DFT (LDA) gives MgAl2SeSTe2 (space group P1) a mean electron mass of 0.25 m_e.
DFT-PBEsol gives Ca<sub>2</sub>LaBiO<sub>6</sub> (space group #148) (remark: doubtful) a mean electron mass of 0.65 m_e.